Calculated properties

Fe7 Sn1 (Im-3m) by r²SCAN → theoretical density 8.25 g/cc, energy relative to the most stable decomposition products 73 meV/atom, energy of cohesion 4.42 eV/atom, DOS at the Fermi level 0.47 per eV per atom
iron(III) tantalate (I41md) by r2SCAN+U → shear elastic modulus 104 GPa, Young's modulus E 271 GPa
Sn1 Y3 (Pm-3m) by r²SCAN → volume 28.8 Å^3/atom
F7 Mn2 Mo1 (C2), (1 0 0) facet by r²SCAN → ionization energy 5.73 eV
Be1 Co2 (I4/mcm) by r²SCAN → incompressibility 193 GPa
F4 In1 Ti1 (Cmc21) by r2SCAN+U → volume 15.9 Å^3/atom
As3 Cr1 Fe3 (C2/m) by r2SCAN+rVV10 → magnetization M 1.56 μ_B/atom
B1 Be5 N1 O5 (P3m1) by r²SCAN → incompressibility 249 GPa
SmMoRuSi2 (I-4m2), (112) surface by PBEsol → vacuum work function 4.21 eV
Hg2 Te1 (P3m1) by r2SCAN+rVV10 → theoretical density 8.89 g/cc, energy relative to the most stable decomposition products 58 meV/atom, energy of cohesion 1.38 eV/atom, DOS at the Fermi level 0.22 per eV per atom
Fe8 Mo1 Ti3 (R3m), (10-11) facet by r²SCAN → E_surf 2.59 J m-2
marcasite-type manganese diantimonide (Pnnm) by r²SCAN → heat of formation -0.12 eV/atom